{"compound": "ordered K0.625Na0.25Li0.125Si", "space_group": "P21, no. 4", "system": "elements: K and Na", "method": "r2SCAN meta-GGA", "minimum K/Na site-exchange energy [eV]": 0.02}